formula	symmetry	system	theory	CBM energy above the H⁺/H₂ level at pH 7 (DD-RSH-CAM) [eV]	DD-RSH-CAM band-edge overpotential available for oxygen evolution at pH 7 [eV]	limiting driving force for water splitting at pH 7 (DD-RSH-CAM) [eV]
TlBa2O3Br	P4/nmm, no. 129	(001)-oriented surface, against: water	band alignment in DD-RSH-CAM (as a correction to r2SCAN)	-0.81	1.48	-0.81